Calculated properties

Within r2SCAN, Ti2O3F2 in Immm is found to have an optical dielectric constant entering the Fröhlich polaron model of 4.29 and a static dielectric constant used in the polaron calculation of 35.3. Within r2SCAN, zavaritskite (BiOF) is found to have an optical dielectric constant entering the Fröhlich polaron model of 4.58. InO in Pbca was studied in r2SCAN, where its optical dielectric constant entering the Fröhlich polaron model equals 5.01 and its static dielectric constant used in the polaron calculation equals 10.3.